Within r2SCAN+rVV10, a free-standing (-201) film of 6 cation layers cut from β (C2/m) Ga2O3 (indexed on a 12.2 × 3.0 × 5.8 Å cell, 2×1 cell, with 4 HF taken up on each face per 45 Å² cell) (remark: not checked against measurements) is found to have an effective coordination number in cation layer 1 from the surface, averaged over both faces of 5.6, an effective coordination number in cation layer 2 from the surface, averaged over both faces of 4.9 and an effective coordination number in cation layer 3 from the surface, averaged over both faces of 4.9.
dissociation of adsorbed SiH₂Br into SiHBr* and H* on Si-terminated TaSi₂(101̄2) was studied in harmonic transition-state theory on rev-vdW-DF2 (remark: this method missed its lab check on barriers; the surface itself rearranges; further bonds break past the saddle), where its log10 of the backward rate constant in site⁻¹ s⁻¹ at 300 °C and unit coverages equals 9.8.
an N vacancy near the interface of a Si₃N₄ layer on the polar faces of GaN (6.0 Å into the GaN from interface 2, the N face, (000-1), of GaN against Si3N4, total charge +2, reaction: H in the N vacancy → the vacancy + H on a nearby anion) was studied in HISS + transition-state theory with a kT/h prefactor (remark: one path at one site in one model; not checked against measurements), where its log10 k_f (k_f in s⁻¹, ZPE-corrected) at 125 °C equals -19.7 and its log10 k_f (k_f in s⁻¹, ZPE-corrected) at 400 °C equals -6.1.
an adsorbed Ru3 cluster on otherwise adsorbate-free wurtzite ZnO(101̄0) (lowest-energy non-flat-lying structure) was studied in r2SCAN+rVV10, where its minimum Ru-Ru interatomic distance in the cluster equals 2.29 Å, its nearest-neighbour distance to surface O equals 2.08 Å, its cluster charge by Bader (QTAIM) partitioning equals 0.39 e, its cluster net spin magnetic moment from Hirshfeld analysis equals 5.9 μ_B and its adhesion energy relative to the free cluster frozen in its supported geometry (positive = bound) equals 4.13 eV.